isolated neutral Si–Ar atom pair, lowest electronic state found, relative to the separated-atom limit
functional: scalar-relativistic MP2
remark: not checked against measurements
V(r = 1 Å): 80.05 eV
V(r = 1.1 Å): 53.46 eV
V(r = 1.2 Å): 35.28 eV
V(r = 1.3 Å): 23.26 eV
V(r = 1.4 Å): 15.40 eV
V(r = 1.5 Å): 10.28 eV

isolated neutral Zn–Xe atom pair, lowest electronic state found, relative to the separated-atom limit
functional: scalar-relativistic Hartree-Fock
remark: not checked against measurements
V(r = 3.5 Å): 0.207 eV
V(r = 3.75 Å): 0.118 eV

an isolated pair of neutral B and Fe atoms, lowest electronic state found, relative to the separate atoms
functional: scalar-relativistic CCSD(T)
remark: not checked against measurements
V(r = 0.8 Å): 49.47 eV
V(r = 0.9 Å): 27.61 eV
V(r = 1 Å): 15.15 eV
V(r = 1.1 Å): 7.997 eV
V(r = 1.2 Å): 3.840 eV
V(r = 1.3 Å): 1.196 eV

an isolated pair of neutral Al and Pb atoms, lowest electronic state found, relative to the separate atoms
functional: scalar-relativistic ωB97M-V
remark: not checked against measurements; lacks spin-orbit coupling, which matters here
V(r = 1.6 Å): 11.29 eV
V(r = 1.8 Å): 4.397 eV
V(r = 2 Å): 1.079 eV
V(r = 2.2 Å): -0.693 eV
V(r = 2.4 Å): -1.594 eV

isolated neutral Mn–Rb atom pair, lowest electronic state found, relative to the separated-atom limit
functional: scalar-relativistic PBE0
remark: not checked against measurements
V(r = 3.25 Å): 0.033 eV
V(r = 3.5 Å): -0.124 eV

isolated neutral Zn–Sr atom pair, lowest electronic state found, relative to the separated-atom limit
functional: scalar-relativistic LDA
remark: not checked against measurements
V(r = 0.25 Å): 11508.4 eV
V(r = 0.3 Å): 7427.7 eV
V(r = 0.35 Å): 4959.5 eV
V(r = 0.4 Å): 3463.2 eV
V(r = 0.45 Å): 2470.9 eV
V(r = 0.5 Å): 1803.8 eV

isolated neutral Ge–Cd atom pair, lowest electronic state found, relative to the separated-atom limit
functional: scalar-relativistic MP2
remark: not checked against measurements
V(r = 0.7 Å): 718.4 eV
V(r = 0.8 Å): 444.0 eV
V(r = 0.9 Å): 280.4 eV
V(r = 1 Å): 174.6 eV
V(r = 1.1 Å): 108.5 eV
V(r = 1.2 Å): 68.05 eV

isolated neutral Te–La atom pair, lowest electronic state found, relative to the separated-atom limit
functional: scalar-relativistic LDA
remark: not checked against measurements
V(r = 2.4 Å): -4.673 eV

isolated neutral H–Ne atom pair, lowest electronic state found, relative to the separated-atom limit
functional: scalar-relativistic CCSD(T)
remark: not checked against measurements
V(r = 2 Å): 0.158 eV
V(r = 2.2 Å): 0.077 eV
V(r = 2.4 Å): 0.035 eV

an isolated pair of neutral Li and K atoms, lowest electronic state found, relative to the separate atoms
functional: scalar-relativistic PBE0
remark: not checked against measurements
V(r = 1.2 Å): 12.49 eV
V(r = 1.3 Å): 8.737 eV
V(r = 1.4 Å): 6.237 eV
V(r = 1.5 Å): 4.561 eV
V(r = 1.6 Å): 3.416 eV
V(r = 1.8 Å): 2.012 eV

isolated neutral Sb–Te atom pair, lowest electronic state found, relative to the separated-atom limit
functional: scalar-relativistic r2SCAN
remark: not checked against measurements
V(r = 0.35 Å): 9642.7 eV
V(r = 0.4 Å): 6753.9 eV
V(r = 0.45 Å): 4898.7 eV
V(r = 0.5 Å): 3629.4 eV
V(r = 0.6 Å): 2051.4 eV
V(r = 0.7 Å): 1208.1 eV

isolated neutral Cu–Sr atom pair, lowest electronic state found, relative to the separated-atom limit
functional: scalar-relativistic PBE0
remark: not checked against measurements
V(r = 2 Å): 1.053 eV
V(r = 2.2 Å): -0.183 eV
V(r = 2.4 Å): -0.840 eV

isolated neutral Na–Ga atom pair, lowest electronic state found, relative to the separated-atom limit
functional: scalar-relativistic Hartree-Fock
remark: not checked against measurements
V(r = 0.15 Å): 11355.9 eV
V(r = 0.2 Å): 6529.0 eV
V(r = 0.25 Å): 4175.1 eV
V(r = 0.3 Å): 2735.4 eV
V(r = 0.35 Å): 1850.2 eV
V(r = 0.4 Å): 1293.9 eV

isolated neutral Cr–Au atom pair, lowest electronic state found, relative to the separated-atom limit
functional: scalar-relativistic r2SCAN
remark: not checked against measurements
V(r = 1.3 Å): 40.98 eV
V(r = 1.4 Å): 26.16 eV
V(r = 1.5 Å): 16.13 eV
V(r = 1.6 Å): 9.572 eV
V(r = 1.8 Å): 2.401 eV
V(r = 2 Å): -0.699 eV

isolated neutral He–Ir atom pair, lowest electronic state found, relative to the separated-atom limit
functional: scalar-relativistic ωB97M-V
remark: not checked against measurements
V(r = 0.1 Å): 9431.1 eV
V(r = 0.125 Å): 6433.6 eV
V(r = 0.15 Å): 4584.1 eV
V(r = 0.2 Å): 2534.9 eV
V(r = 0.25 Å): 1543.3 eV
V(r = 0.3 Å): 1011.8 eV

isolated neutral Ru–Os atom pair, lowest electronic state found, relative to the separated-atom limit
functional: scalar-relativistic r2SCAN
remark: not checked against measurements; lacks spin-orbit coupling, which matters here
V(r = 1.1 Å): 138.8 eV
V(r = 1.2 Å): 81.90 eV
V(r = 1.3 Å): 47.00 eV
V(r = 1.4 Å): 25.71 eV
V(r = 1.5 Å): 12.87 eV
V(r = 1.6 Å): 5.291 eV

isolated neutral Mo–Cd atom pair, lowest electronic state found, relative to the separated-atom limit
functional: scalar-relativistic LDA
remark: not checked against measurements
V(r = 0.8 Å): 569.9 eV
V(r = 0.9 Å): 343.4 eV
V(r = 1 Å): 214.7 eV
V(r = 1.1 Å): 138.5 eV
V(r = 1.2 Å): 91.26 eV
V(r = 1.3 Å): 61.09 eV

isolated neutral Cl–Tl atom pair, lowest electronic state found, relative to the separated-atom limit
functional: scalar-relativistic r2SCAN
remark: not checked against measurements
V(r = 0.7 Å): 660.6 eV
V(r = 0.8 Å): 398.6 eV
V(r = 0.9 Å): 246.6 eV

isolated neutral Ni–As atom pair, lowest electronic state found, relative to the separated-atom limit
functional: scalar-relativistic ωB97M-V
remark: not checked against measurements
V(r = 0.6 Å): 808.5 eV
V(r = 0.7 Å): 468.8 eV
V(r = 0.8 Å): 277.9 eV
V(r = 0.9 Å): 165.3 eV
V(r = 1 Å): 97.36 eV
V(r = 1.1 Å): 57.98 eV

an isolated pair of neutral Cr and Co atoms, lowest electronic state found, relative to the separate atoms
functional: scalar-relativistic PBE0
remark: not checked against measurements
V(r = 0.2 Å): 11780.4 eV
V(r = 0.25 Å): 7137.9 eV
V(r = 0.3 Å): 4577.7 eV
V(r = 0.35 Å): 3099.9 eV
V(r = 0.4 Å): 2196.6 eV
V(r = 0.45 Å): 1568.9 eV

an isolated pair of neutral Li and Au atoms, lowest electronic state found, relative to the separate atoms
functional: scalar-relativistic CCSD(T)
remark: not checked against measurements
V(r = 1.5 Å): 1.360 eV
V(r = 1.6 Å): -0.233 eV
V(r = 1.8 Å): -2.074 eV

isolated neutral Ne–Na atom pair, lowest electronic state found, relative to the separated-atom limit
functional: scalar-relativistic MP2
remark: not checked against measurements
V(r = 0.8 Å): 84.28 eV
V(r = 0.9 Å): 56.77 eV
V(r = 1 Å): 35.11 eV
V(r = 1.1 Å): 21.50 eV
V(r = 1.2 Å): 13.19 eV
V(r = 1.3 Å): 8.128 eV

isolated neutral Al–La atom pair, lowest electronic state found, relative to the separated-atom limit
functional: scalar-relativistic CCSD(T)
remark: not checked against measurements
V(r = 2.2 Å): 0.210 eV
V(r = 2.4 Å): -0.622 eV

isolated neutral B–Cs atom pair, lowest electronic state found, relative to the separated-atom limit
functional: scalar-relativistic r2SCAN
remark: not checked against measurements
V(r = 2 Å): 0.351 eV
V(r = 2.2 Å): -0.593 eV
V(r = 2.4 Å): -1.064 eV

an isolated pair of neutral Be and Xe atoms, lowest electronic state found, relative to the separate atoms
functional: scalar-relativistic MP2
remark: not checked against measurements; less sure, as one determinant describes the pair poorly
V(r = 0.5 Å): 513.0 eV

isolated neutral Co–Se atom pair, lowest electronic state found, relative to the separated-atom limit
functional: scalar-relativistic LDA
remark: not checked against measurements
V(r = 2 Å): -4.824 eV

isolated neutral Ne–Cu atom pair, lowest electronic state found, relative to the separated-atom limit
functional: scalar-relativistic LDA
remark: not checked against measurements
V(r = 1 Å): 41.77 eV
V(r = 1.1 Å): 24.63 eV
V(r = 1.2 Å): 14.47 eV
V(r = 1.3 Å): 8.498 eV
V(r = 1.4 Å): 5.013 eV
V(r = 1.5 Å): 2.979 eV

isolated neutral C–Ir atom pair, lowest electronic state found, relative to the separated-atom limit
functional: scalar-relativistic LDA
remark: not checked against measurements
V(r = 0.2 Å): 7281.0 eV
V(r = 0.25 Å): 4461.9 eV
V(r = 0.3 Å): 2913.3 eV
V(r = 0.35 Å): 1961.8 eV
V(r = 0.4 Å): 1356.0 eV
V(r = 0.45 Å): 963.4 eV

an isolated pair of neutral Be and Ta atoms, lowest electronic state found, relative to the separate atoms
functional: scalar-relativistic Hartree-Fock
remark: not checked against measurements
V(r = 0.15 Å): 8660.8 eV
V(r = 0.2 Å): 4773.4 eV
V(r = 0.25 Å): 2891.5 eV
V(r = 0.3 Å): 1884.5 eV
V(r = 0.35 Å): 1286.0 eV
V(r = 0.4 Å): 900.9 eV

isolated neutral Ti–Kr atom pair, lowest electronic state found, relative to the separated-atom limit
functional: scalar-relativistic CCSD(T)
remark: not checked against measurements
V(r = 1.5 Å): 20.13 eV
V(r = 1.6 Å): 14.05 eV
V(r = 1.8 Å): 6.813 eV
V(r = 2 Å): 3.333 eV
V(r = 2.2 Å): 1.715 eV
V(r = 2.4 Å): 0.973 eV

isolated neutral Ne–Kr atom pair, lowest electronic state found, relative to the separated-atom limit
functional: scalar-relativistic Hartree-Fock
remark: the same calculation in r2SCAN missed its lab check on noble gases' repulsion below 80 eV
V(r = 0.15 Å): 11872.6 eV
V(r = 0.2 Å): 6949.1 eV
V(r = 0.25 Å): 4410.4 eV
V(r = 0.3 Å): 2900.3 eV
V(r = 0.35 Å): 1975.4 eV
V(r = 0.4 Å): 1391.5 eV

isolated neutral S–Pd atom pair, lowest electronic state found, relative to the separated-atom limit
functional: scalar-relativistic r2SCAN
remark: not checked against measurements
V(r = 0.6 Å): 768.8 eV
V(r = 0.7 Å): 467.0 eV
V(r = 0.8 Å): 284.0 eV
V(r = 0.9 Å): 168.9 eV
V(r = 1 Å): 101.1 eV
V(r = 1.1 Å): 61.17 eV